DFT results

Within r²SCAN+rVV10, HCOOH on an initially clean TiO2(101) surface, anatase polymorph (adsorbed as the whole molecule, 0.86 per square nanometre) is found to have a minimum O-Ti distance between adsorbate O and surface Ti of 2.12 angstrom, a shortest H-bond length, O-H···O, measured from the adsorbate's H to the acceptor O of 1.51 angstrom, a maximum change in O–H bond length upon adsorption of 0.059 angstrom, a maximum change in C–O bond length upon adsorption of -0.056 angstrom and a maximum change in C–H bond length upon adsorption of -0.002 angstrom.
Within r²SCAN+rVV10, BuOH adsorbed on TiN(111), with a full layer of O in the places of the next N (coverage 1.08 per nm², intact) (remark: an idealized termination; a bond of the surface opens) is found to have a minimum O-Ti distance between adsorbate O and surface Ti of 2.05 angstrom and a maximum change in C–O bond length upon adsorption of 0.047 angstrom.